Simulation summary

Crystal & Symmetry & Case & Theory & Remark & Result \\
\hline
tetragonal Y$_{3}$Hg$_{2}$Ga & P4/mmm, no. 123 & in the Y$_{3}$Au$_{2}$Ga lattice & r2SCAN & - & density of states within about 0.2 eV of the Fermi level 0.725 states/eV per atom \\
tetragonal CaCdGa$_{3}$ & I$\bar{4}$m2, no. 119 & - & PBEsol & - & bulk modulus 58 GPa \\
monoclinic HfAu$_{4}$Ag & C2/m, no. 12 & - & SevenNet-0 (machine-learned potential) & - & volume 18 Å³ per atom \\
orthorhombic Cs$_{4}$Cu$_{2}$AuAg & Pmm2, no. 25 & - & r2SCAN & doubtful: the cell and its end members may not have kept one structure & energy of mixing from Cs4Au3Ag and Cs4Cu3Ag in the Pmm2 structure -9.592 meV/atom \\